When Ba2LiCuAs2 [C2/m] (1 + 1 superlattice) is calculated with DFT (LDA), the m_e* is 0.22 m_0.